| Compound | System | Method | Remark | Bader charge of Si (ground state) [e] | Bader charge of Si (with the core hole, counting its charge) [e] |
|---|---|---|---|---|---|
| clean Si-Co-Si trilayer-terminated CoSi2(111) | surface Si atom (bonded to 3 Co and 3 Si, and to Cl of the adsorbate; 0.1 Å below the adsorbate-free surface's top heavy atom) beside adsorbed atomic Cl, adsorption density 0.91 nm⁻² | r2SCAN on r2SCAN+rVV10 geometries | - | 0.94 | 0.00 |
| pristine (010) facet of Pnma NiSi (smallest lattice constant b) | surface Si atom (bonded to 4 Ni, and to O of the adsorbate; 0.2 Å above the adsorbate-free surface's top heavy atom) beside intact adsorbed Co(CO)3(NO), adsorption density 0.89 nm⁻² | r2SCAN on r2SCAN+rVV10 geometries | the thin slab distorts; the surface is metastable, as it has a lower form; partly dissociated, with a bond stretched by over 18%; a bond of the surface opens | 1.25 | 0.55 |